When niobium monocarbide in No. 38 is calculated with DFT (PBEsol) (remark: doubtful: it relaxed to a cell whose proportions differ from the given one's by over 8%), the Debye temperature from elastic constants is 552.4 K. When NbC (NaCl type, Fm-3m) is measured, the Debye temperature is 740 K (from elastic constants).

When SrRhO6At in No. 149 is calculated with HSE03, the calculated minimum direct band gap is 1.942 eV.